When the reaction O-H* + Hf(MeCp)2Me(OMe) → O-Hf(MeCp)2(OMe)* + CH4 (Hf(MeCp)2Me(OMe) = methoxo(methyl)bis(methylcyclopentadienyl)hafnium) at a full inhibitor layer of trimethoxy(propyl)silane (bound by Si(nPr)(OMe)3 + H* → SiC5H13O2* + CH4O; 2.5 per nm²), less one molecule per cell, on amorphous HfO2 with 6.7×10¹⁴ OH/cm² (1.19 nm² surface unit cell) is calculated with r²SCAN+rVV10 (remark: not checked against measurements; a spectator ligand has slipped on or left its metal; one patch of a glass that a learned potential made), the transition-state energy relative to the separated reactants is 0.95 eV, the activation barrier from the adsorbed state is 2.05 eV and the shift of the transition-state energy by the inhibitor, inhibited less uninhibited surface, each at its best site is 1.57 eV. We ran RPBE//rev-vdW-DF2 on the (10-11) surface of VSi2 (space group P6222) (outer planes as cut: Si/Si2/Si/VSi at depths of 0.0/0.6/1.2/1.7 Å) (remark: not checked against measurements) and found that its surface energy γ (at mid-range chemical potentials) is 1.9 J/m^2. We ran r²SCAN+rVV10 on the reaction MoCl5 → MoCl4* + Cl* at a full inhibitor layer of trimethoxy(propyl)silane (bound by Si(nPr)(OMe)3 → SiC5H13O2* + CH3O*; 1.3 per nm²), less one molecule per cell, on pristine C54-TiSi2(001) (1.57 nm² surface unit cell) (remark: not checked against measurements; the slab has a lower form) and found that its ΔE_rxn (separated reactants → adsorbed products) is -8.13 eV. When the reaction O-H* + SiMe2(NMe2)2 → O-SiMe2(NMe2)* + HNMe2 (SiMe2(NMe2)2 = bis(dimethylamino)dimethylsilane) on methylated amorphous SiO2 with 2.8 × 10¹⁴ Si-CH3/cm² and 1.4 × 10¹⁴ OH/cm² (SiOCH model) (surface cell area 1.45 nm², p = 10 Pa) is calculated with transition-state theory on HSE06-D3(BJ)//r²SCAN+rVV10 (remark: r2SCAN+rVV10 missed its lab check on sticking probabilities; one patch of a glass that a learned potential made; the slab may have a lower form), the lg(r_net / s⁻¹) per site, competing pathways excluded, T = 150 °C is -0.7, the lg(r_net / s⁻¹) per site, competing pathways excluded, T = 250 °C is -1.2, the lg(r_net / s⁻¹) per site, competing pathways excluded, T = 350 °C is -1.5 and the lg(r_net / s⁻¹) per site, competing pathways excluded, T = 450 °C is -1.7. When the oxidation by aqueous H2O2 of the Si–Si bond in silicon modeled as a Si(SiH3)3–SiH3 cluster (3 extra explicit H2O, [etchant] = 1 M, multistep oxidation pathway) is calculated with ωB97M-V/C-PCM//B3LYP-D4 (remark: this method missed its lab check), the ΔG of the reactant complex vs. separated reactants (25 °C) is 37.7 kJ/mol, the intermediate Gibbs free energy w.r.t. reactants at infinite separation (unbroken bond, 25 °C) is 112.3 kJ/mol, the relative Gibbs energy of TS2 at 25 °C (forming Si-O, breaking Si-Si and O-O, transferring H, separated reactants = 0) is 140.7 kJ/mol and the ΔGPC relative to isolated reactants (T = 25 °C) is -435.0 kJ/mol. We ran r²SCAN+rVV10//rev-vdW-DF2 on the elementary step *Al(CH3)3 + *WF6 → *Al(CH3)3F + *WF5 on the W(110) surface (remark: the same calculation in rev-vdW-DF2 missed its lab check; an adsorbed state has a lower form, perhaps behind a barrier; no saddle, as the path falls straight to the products; further bonds break past the saddle; the top lies below the separated reactants or products) and found that its barrier along the proposed path, relative to the separately adsorbed reactants is -0.74 eV. When ZrI2⁻ formation by electron attachment to gas-phase ZrOI2 with loss of a neutral oxygen atom is calculated with PBE0-D3(BJ)//ωB97X-D3(BJ) (remark: not checked against measurements; a ground state's spin is unsure), the thermochemical threshold Eth(0 K) is 5.92 eV. We ran HSE06 on La3Os (space group Pnma) (r2SCAN structure, axes c < a < b) and found that its areal ballistic conductance for transport normal to the (111) plane is 0.218 ×10¹⁵ S/m². We ran LAK on r²SCAN geometries on a Ga atom (bonded to 5 O; 2.93 Å from the defect) at interstitial H (charge +1; as a hydroxyl; nearest metals Zn at 2.4 Å, Zn at 2.4 Å, In at 2.5 Å, Ga at 2.6 Å and Ga at 2.9 Å) in melt-quenched amorphous InGaZnO4 (quench rate 3 K/ps) (remark: such values missed their lab check; a learned potential made the glass; includes a lasting rearrangement of the glass) and found that its C_Q(⁷¹Ga) is 18.6 MHz. When a Mo(110)/monoclinic HfO2(010)/Mo(110) heterostructure with 5.6 added O atoms per nm² and Al replacing one Hf atom (in m-HfO2, 10.6 Å from the outermost atomic plane of the electrode at interface 2, coordinated by 7 O, 9.4×10¹³ cm⁻²) is calculated with LAK (remark: one site in one model), the equilibrium defect charge state at the electrode's Fermi level is -1 e, the Bader charge transfer from defect to electrode, in electrons gained by the electrode is -0.38 and the atoms-in-molecules (AIM) net charge on the aluminum atom is 2.60 e. We ran PBEsol on r²SCAN+rVV10 geometries on substitutional La on the Hf site paired with one oxygen vacancy at the head-to-tail 90° (011) domain wall in Pca2₁ Hf0.5Zr0.5O2 (a twin that exchanges b and c, by the operation (a,c,b), cations ordered in planes that alternate along a, charge +1, defect at (0, 0, 0) and (0.25, -0.25, -0.25) of the non-polar parent's cell, 3-fold O site, one defect per 75 Å² of wall, wall moving with oxygen staying in its cation tetrahedron) (remark: not checked against measurements) and found that its domain-wall motion barrier without the defect, for the same wall area is 0.068 eV. When C2 adsorbed on Rh(111) precovered with 7.9 O per nm² (1.01 nm² cell) is calculated with r²SCAN+rVV10//rev-vdW-DF2 (remark: the same calculation in rev-vdW-DF2 missed its lab check on clean surfaces; the layer rearranges into a higher form than its reference, and a lower one may exist; the search may have missed a lower arrangement of the layer; the slab's lower magnetic state isn't used), the formation energy (reference species: CH4(g), H2(g)) is 5.53 eV and the adsorption energy penalty vs. the clean surface (positive = weaker binding) is 1.83 eV.